DFT results

Task: estimate the HSE06 result for interstitial N in HfZrO4 (space group Pc) (polar orthorhombic phase, Hf and Zr in alternate (001) planes, charge +2, spin 1/2, about C1 symmetry, nucleus: Zr with 6 O at 2.06 to 2.25 Å and 1 N at 2.16 Å, 2.16 Å from the atom with the most spin).
Answer: ⁹¹Zr quadrupole coupling constant C<sub>Q</sub> -40.1 MHz, quadrupolar asymmetry parameter η<sub>Q</sub> 0.79, ∫(ρ↑ − ρ↓) dV over the atom's Voronoi cell -0.004 electrons, s-orbital spin population in the atom's PAW sphere -0.001 electrons and d-projected spin magnetization within the atom's PAW sphere -0.004 electrons

Task: estimate the PBEsol on HSE06 geometries result for C on O's site next to interstitial H in monoclinic ZrO2 (space group P21/c) (charge 0, spin 1/2, on the O site with 3 Zr at a mean 2.09 Å, about C1 symmetry, nucleus: Zr with 6 O at 2.04 to 2.29 Å and 1 C at 2.33 Å, 2.33 Å from the atom with the most spin) (remark: this charge is never the stable one).
Answer: ⁹¹Zr quadrupole coupling constant C<sub>Q</sub> -22.5 MHz and ∫(ρ↑ − ρ↓) dV over the atom's Voronoi cell 0.045 electrons